In-Zn-O in the amorphous phase (In:Zn at. ratio 1:3), O atom (bonded to 4 Zn; 3.78 Å from the defect) at an O vacancy holding one H (charge -1; as H on metal; the missing O was bonded to 1 In and 3 Zn; nearest metals In at 1.4 Å, Zn at 1.8 Å, Zn at 2.1 Å, Zn at 2.7 Å and Zn at 3.3 Å) by LAK on r2SCAN geometries (remark: such values missed their lab check; a learned potential made the glass; it may ionize in a larger cell; metals trap two of the electrons, and in HSE06 such forms are almost never as stable as charge +1) => ¹⁷O quadrupolar coupling constant C_Q 3.16 MHz
solution-phase equilibrium CH3O3S⁻ + [Ni(H2O)6]²⁺ ⇌ [Ni(CH3O3S)(H2O)5]⁺ + H2O (solvent: water), ligand, in any protonation state: methanesulfonate by PBE0-D3(BJ)/SMD//B3LYP-D4 with 12 explicit outer waters (remark: the same calculation in ωB97M-V/SMD missed its lab check; the method's mean absolute error on like measurements is 2.2 log units) => log K for binding at 25 °C 3.7
BH2OC(CH3)(CHC(CH3)(O)) on Mo(111) by rev-vdW-DF2 => shortest B–Mo bond length between adsorbate and surface 2.36 Å, shortest H–Mo bond length between adsorbate and surface 1.86 Å, shortest O–Mo bond length between adsorbate and surface 2.01 Å, shortest C–Mo bond length between adsorbate and surface 2.29 Å, longest B-H bond length in the adsorbate 1.44 Å, d_B–O of the adsorbed species 1.48 Å
Zn-site-doped ZnO (P63mc, [In]/([In]+[Zn]) = 6.25%, N_In = 2.6×10²¹ cm⁻³), neutral dopants arranged periodically, fixed undoped r2SCAN cell, without spin-orbit interaction by TASK on r2SCAN geometries (remark: not checked against measurements) => ΔE_V on doping (host-core aligned) -0.016 eV, unfolded spectral weight of the valence band maximum 87 %, In character of the VBM 0.2 %, CBM shift upon doping, with host-core alignment -0.432 eV, Bloch character retained by the conduction band edge 95 %, In character of the CBM 12 %